## R-3 CaPdF6(01-12) on Pmc21 AlGaN2(100) [wurtzite (11-20)]
r2SCAN+rVV10 results
work of separation (WoS): 2.36 J m⁻²
shortest interatomic distance across the interface: 1.75 Å
interface dipole Δ: 1.25 eV